DFT results

iridium (Ir) (space group Fm-3m, #225), (111) cleavage through a layer of interstitial H, H coverage of the plane 31.27 atoms nm⁻² or 2 per primitive 1×1 cell, no net cell charge, cleavage through a 2.22 Å interlayer gap
functional: r2SCAN
remark: the guests by themselves already part the crystal
traction at a rigid opening displacement of 2.2 Å: 0.20 GPa

scandium(III) nitride (ScN) (space group Fm-3m, #225), decohesion between adjacent (100) planes, interlayer spacing 2.25 Å at the cut, mixed Sc/N termination on both faces
functional: r2SCAN
traction at a rigid opening displacement of 1.4 Å: 8.44 GPa
traction at a rigid opening displacement of 1.9 Å: 4.10 GPa
traction at a rigid opening displacement of 2.6 Å: 1.54 GPa
traction at a rigid opening displacement of 3.6 Å: 0.43 GPa